Computed values

Q: What does r2SCAN+rVV10 give for the band of the Si-O stretch of OH bonded to Si (mixed with the motion of the slab's own bonds; the lower in wavenumber of 2 such; one mode per cell) on α-quartz SiO2(0001) with 9.7 geminal silanols per nm² (1.4 nm² cell) (remark: such values missed their lab check in r2SCAN+rVV10; less sure, as it couples to atoms that were held)?
A: The harm. freq. is 905 cm-1 and the harmonic freq. (deuterated, H → D) is 901 cm-1.

Q: What does DFT-r2SCAN give for oxygen vacancy near the a-HfO$_{2}$/a-In$_{3}$GaZn$_{2}$O$_{8}$ interface (a-In$_{3}$GaZn$_{2}$O$_{8}$ side, 5.0 Å from interface 1, local coordination 3 Ga + 1 Zn, Fermi level at the valence band maximum of a-In$_{3}$GaZn$_{2}$O$_{8}$, O$_{2}$ molecule reference) (remark: one site in one model; not checked against measurements)?
A: The formation energy of the defect with charge q = 0 is 3.96 eV.

Q: What does DFT-r2SCAN give for O on C's site next to S on C's site in 4H-SiC [P63mc] (4H polytype, charge +1, C1 symmetry, atom: the defect's O, with 3 Si as neighbours) (remark: a nearby empty level may soften the modes too much; may depend on the cell's size and k-points)?
A: The on-site IFC along the stiffest principal axis (rest of the lattice fixed) is 16.3 eV/Å², the on-site IFC (intermediate axis, other atoms fixed) is 13.2 eV/Å² and the smallest eigenvalue of the on-site force-constant matrix with all other atoms held fixed is 6.64 eV/Å².

Q: What does rev-vdW-DF2//r2SCAN+rVV10 give for butanethiol adsorbed on a-Si$_{3}$N$_{4}$ (F: 4.3 nm⁻², NH: 4.3 nm⁻²) (surface cell area 1.16 nm²) (remark: not checked against measurements; one patch of a glass that a learned potential made; the slab has a lower form)?
A: The molecular ΔE$_{ads}$ (negative for binding) is -0.65 eV.

Q: What does DFT-HSE06 give for polar o-HfO$_{2}$ with 12.5% of the cations replaced by Al, placed by filling adjacent cation planes normal to its b axis in turn, and 3.12% of the O sites vacant for compensation (no applied stress, Hf$_{28}$Al$_{4}$O$_{62}$ model cell, single-domain crystal, axis convention: 1 the longest axis, 3 parallel to P on the fluorite-referenced branch) (remark: not checked against measurements)?
A: The C$_{44}$ is 93 GPa, the C$_{55}$ is 63 GPa and the C$_{66}$ is 103 GPa.

Task: estimate the DFT-r2SCAN result for the recoil ejection of Cl from the surface of Si(111) with a monolayer of Cl in on-top sites (one per top-layer Si) (Cl recoil perpendicular to and away from the surface, outermost site, 1 Cl–Si surface bond, cell area 1.15 nm², 0 K).
Answer: length of the Cl-Si bond anchoring it to the surface prior to recoil 2.06 Å and q(Cl) of the kicked atom (Bader partitioning, before recoil) -0.72 e

Task: estimate the ωB97M-V/SMD//B3LYP-D4 result for Ga–O scission by H$_{3}$PO$_{4}$(aq) in a cluster model of In, Ga, Zn or Sn oxide such as IGZO or ITO (Ga(OH)$_{2}$(H$_{2}$O)–OSn(OH)$_{3}$) (1 M etchant, 3 more waters treated explicitly, bond from the metal to the incoming group forms first) (remark: this method missed its lab check; rough, as its top isn't a saddle; the metal has fewer neighbors than in many solids, so may react far more easily than its film; the metal may hold too few waters; ωB97M-V's barriers on metals are below measured ones; forms with a further bridge, which can be much lower, were left out).
Answer: Gibbs free energy barrier at 25 °C (largest rise from the reactants or any preceding minimum) 42.5 kJ/mol and log10 of the Eyring rate constant per bond (s⁻¹) at 25 °C and 1 M etchant 5.3

Task: estimate the DFT (LDA) result for (Zn, Nb)-codoped GaN in the rocksalt structure (4.17% and 2.08% of cation sites, respectively) (σ = 0, single SQS configuration, Ga$_{45}$Zn$_{2}$NbN$_{48}$) (remark: not checked against measurements).
Answer: cell length a 4.194 Å

Task: estimate the DFT-r2SCAN result for an O atom (bonded to 3 In and 1 Zn; 3.62 Å from the defect) at an O vacancy holding one H (charge +1; as H on metal; the missing O was bonded to 1 In, 1 Ga and 1 Zn; nearest metals Ga at 1.7 Å, Zn at 2.1 Å, In at 2.1 Å, In at 3.6 Å and In at 3.8 Å) in amorphous In-Ga-Zn oxide (In:Ga:Zn = 2:1:1) (remark: such values missed their lab check; a learned potential made the glass).
Answer: C_Q(¹⁷O) 3.10 MHz and EFG asymmetry parameter η 0.78

Task: estimate the r2SCAN+rVV10//rev-vdW-DF2 result for AlClF$_{2}$ on Al-terminated gamma-TiAl(110) (remark: the same calculation in rev-vdW-DF2 missed its lab check; the slab's lower magnetic state isn't used).
Answer: surface binding energy of the adsorbate, E$_{b}$ (negative if bound) -2.47 eV and formation energy w.r.t. Al(s) + HCl(g) + HF(g) + H$_{2}$(g) -6.05 eV

Q: What does LAK on r2SCAN geometries give for a Ga atom (bonded to 4 O; 2.82 Å from the defect) at an O vacancy (charge 0; the missing O was bonded to 1 In, 1 Ga and 1 Zn; nearest metals Zn at 1.7 Å, In at 1.7 Å, Ga at 2.8 Å, In at 3.1 Å and Ga at 3.3 Å) in amorphous InGaZnO4 of low density (5.24 g/cm³) (remark: such values missed their lab check; a learned potential made the glass)?
A: The ⁷¹Ga QCC (C_Q) is 19.9 MHz.

Q: What does HSE06 ΔSCF give for the mean line of the regular O atoms inside the amorphous Al2O3 in a stack of amorphous ZrO2 on amorphous Al2O3 (remark: one small model of the interface; includes this model's interface dipole)?
A: The O 1s CLS vs. mean BE inside a-ZrO$_{2}$ is 0.86 eV.

Q: What does rev-vdW-DF2 give for the sublimation 1/2 Al2(C4H7O3)2(Me)4(s) → AlC6H13O3(g) (C4H7O3 has SMILES COC(=O)C(C)[O-]) (P21/c molecular solid, 2 f.u. in each primitive cell, hypothetical packing borrowed from the analogous gallium compound) (remark: this method missed its lab check on differences between like compounds; this functional's sublimation energies depend on the pseudopotentials)?
A: The energy of sublimation in the static-lattice approximation is 142.3 kJ/mol and the ΔH$_{subl}$ at T = 298 K is 135.2 kJ/mol.

Task: estimate the HSE06 ΔSCF on r2SCAN geometries result for an O atom (neighbours Zn at 1.96 Å (which has 4 O), In at 2.07 Å (5 O), In at 2.08 Å (5 O)) in amorphous In-Ga-Zn oxide (In:Ga:Zn = 1:1:4) (defect-free, quenched sample 4) (remark: not checked against measurements; a learned potential made the glass).
Answer: E$_{B}$(O 1s) − ⟨E$_{B}$(O 1s, defect-free film)⟩ -0.26 eV

Q: What does r2SCAN+rVV10 give for SiH$_{3}$Cl adsorbed on the clean Mo(110) surface (coverage 0.89 per nm², reacted: split into SiH2 (on Mo), H (on Mo) and Cl (on Mo), 1 Si-H and 1 Si-Cl bonds opened) (remark: this method missed its lab check; other products may be lower)?
A: The ΔE$_{ads}$, reactive, from the gas phase (exothermic < 0) is -4.38 eV.

Q: What does r2SCAN+rVV10 give for rutile TiO2 with 1 Al for Ti and 1 interstitial H in 8 formula units (lowest arrangement found, (101) film clamped to the lattice of IrO2, space group P1, the ideal rutile cell's axes) (remark: not checked against measurements; for one orientation of the dopants; undoped rutile TiO2 comes out much too soft; includes local shifts around the defects)?
A: The mean polar off-centring of titanium along the a axis is 0.004 Å, the site-averaged Ti polar displacement δ$_{b}$ is 0.029 Å and the average polar shift of Ti in the c direction is 0.047 Å.

Task: estimate the ωB97M-V//ωB97X-D3(BJ) result for the dissociative attachment process e + NiHCl → Cl⁻ + NiH in the gas phase (remark: not checked against measurements).
Answer: thermodynamic threshold energy at 0 K -0.20 eV

Task: estimate the one-shot HSE06 on r2SCAN+rVV10 orbitals and geometries result for a free-standing (101) film of 8 cation layers cut from polar orthorhombic (Pca21) HfO2 (polar axis c, 1×2 cell, with 3 × (OH⁻ added on the positive face and H⁺ added on the negative face) per 73 Å² cell) (remark: not checked against measurements; includes the effect of the field from its faces' net charge).
Answer: surface excess energy per unit area relative to the parent crystal and gaseous H$_{2}$O at 0 K, averaged over both sides 1.159 J/m², E$_{rel}$ w.r.t. monoclinic P21/c bulk and H$_{2}$O(g) at 0 K 400.9 meV per cation and H$_{2}$O uptake energy of the bare film, normalised to the number of charge pairs placed on its faces (negative if favourable) -2.339 eV

Q: What does ωB97M-V//ωB97X-D3(BJ) give for gaseous MnBr(CO)2 (name: bromodicarbonylmanganese) (remark: not checked against measurements)?
A: The ionization energy without geometry relaxation is 7.48 eV and the adiabatic ionisation energy is 6.92 eV.

Q: What does RPBE//rev-vdW-DF2 give for CH$_{2}$NH* → CH$_{2}$* + NH* on Ru(0001) (remark: not checked against measurements)?
A: The Δ$_{r}$E for separately adsorbed species is -0.73 eV.

Task: estimate the DFT-r2SCAN result for an O atom (bonded to 2 Ga and 1 Zn; to 2 Ga and 2 Zn without the defect; 3.35 Å from the defect) at an O vacancy (charge +2; the missing O was bonded to 1 Ga and 2 Zn; nearest metals Ga at 1.8 Å, Zn at 2.6 Å, Zn at 3.0 Å, Zn at 3.3 Å and Zn at 3.5 Å) in a-In–Ga–Zn–O with cation ratio In:Ga:Zn = 1:3:6 (remark: not checked against measurements; a learned potential made the glass; includes a lasting rearrangement of the glass; without the cell's charged background, about 0.2 eV higher per unit of positive charge; with the core hole its sign may differ).
Answer: O 1s binding energy shift without final-state effects, relative to the O average in the defect-free film 0.67 eV and ΔE$_{B}$(O 1s, initial state) with respect to the same site in the defect-free cell 0.10 eV

Q: What does ωB97X-D3(BJ) give for the reactant complex of the gas-phase abstraction Ni(tmeda)Cl2 + H → Ni(CH3N(CH3)CH2CHN(CH3)CH3)Cl2 + H2 (doublet; tmeda: tetramethylethylenediamine)?
A: The r(C–H) of the scissile bond is 1.10 Å, the Mayer bond order (MBO) of the C–H bond cleaved during the reaction is 0.91, the H–H distance (bond formed in the reaction) is 4.13 Å and the Mayer bond index for the H-H bond formed by the reaction is 0.00.

Q: What does scalar-relativistic ωB97M-V give for a neutral Ar atom interacting with a neutral Ca atom in vacuum (lowest state found, referenced to the free atoms) (remark: not checked against measurements)?
A: The interaction energy ΔE$_{int}$ at 1.8 Å is 6.493 eV, the interaction energy ΔE$_{int}$ at 2 Å is 3.263 eV, the interaction energy ΔE$_{int}$ at 2.2 Å is 1.701 eV, the interaction energy ΔE$_{int}$ at 2.4 Å is 0.955 eV, the interaction energy ΔE$_{int}$ at 2.6 Å is 0.588 eV and the interaction energy ΔE$_{int}$ at 2.8 Å is 0.387 eV.

Q: What does a collision-limit estimate on r2SCAN-D4//PBE0-D3(BJ) give for the gas-phase reaction NbF5(thf) → NbF5 + THF (thf: tetrahydrofuran) (remark: not checked against measurements)?
A: The log10 k$_{∞}$ (s⁻¹), upper bound, 200 °C is 6.6, the log10 k$_{∞}$ (s⁻¹), upper bound, 300 °C is 8.7 and the log10 k$_{∞}$ (s⁻¹), upper bound, 400 °C is 10.1.